DFT results

B2 O6 Sr1 Ti1 (space group R$\bar{3}$) by r2SCAN meta-GGA => κ$_L$ along the highest-κ direction at room temperature (r2SCAN, BTE) 6.53 W m⁻¹ K⁻¹
(10$\bar{1}$2) B2 Gd3 Ni7 surface (space group P6$_3$/mmc) by r2SCAN meta-GGA => vacuum work function 3.49 eV
Sc4P3S (space group Cmmm) by anisotropic Eliashberg theory in r2SCAN => superconducting transition temperature from anisotropic Eliashberg theory in r2SCAN, including any correction for spin-orbit coupling 0.0 K
Ba2InO3I (space group P4/nmm) by AMSET without the carriers' screening of phonons (r2SCAN's bands fitted to HSE06's, with spin-orbit coupling) => p-type carrier mobility at 600 K computed with AMSET 2 cm²/Vs, p-type PF_max (AMSET, 600 K) 0.6 μW/(cm K²), p-type Seebeck coefficient S (10¹⁹ cm⁻³, 600 K, AMSET) 347 uV/K, maximum p-type thermoelectric figure of merit at 600 K (assumed κ$_L$) 0.04, second-best-axis μ$_p$ at 600 K computed with AMSET 3 cm²/Vs, polar optical phonon scattering rate of holes in the pure crystal at 600 K 676.0 per ps